Simulation summary

According to mBEEF, MgFeO2 (P4/mmm) has an average DOS within approximately ±0.4 eV of the Fermi level of 0.528 states/eV per atom, a spin polarization ratio near the Fermi energy of -99.99 %, a maximum spin magnetic moment on a single atom of 3.669 μ_B and a mixing energy relative to FeO and MgO in the Fm-3m structure of 49.91 meV per atom. At the TM level, the Pd_Ta defect in double perovskite Sr2AlTaO6 (site fraction 1/4) (remark: doubtful: it includes the strain energy of another functional's geometry) shows an energy of substitution of 10.5 eV. According to HSE06 hybrid DFT, a thin film exposing the (010) face of La3Bi7 (ca. 13 Å thick, outermost bismuth exchanged for tin) has a calculated energy gap of 0.0 eV. At the r2SCAN meta-GGA level, the (0001) surface of AmCl3 (P63/m) (4.1 Å film) (remark: doubtful: it includes the strain energy of another functional's geometry) shows a surface energy γ of 0.0 J/m². According to SCAN+rVV10, the (001) surface plane of LaAu (Pnma) (11.8 Å slab) has a vacuum work function of 2.8 eV. According to N12-SX, the (110) surface plane of Sr2CaAu (Pnma) (9.4 Å slab) has an average DOS within approximately ±0.2 eV of the Fermi level of 0.648 states/eV per atom. According to r2SCAN meta-GGA, LaRh2CoGa4 (R-3m) has a volume per atom of 17 A^3/atom. According to r2SCAN meta-GGA, the (101) surface plane of Ba2La4Sb3O2 (I4/mmm) (4.8 Å slab) has an average DOS within approximately ±0.2 eV of the Fermi level of 1.050 states/eV per atom.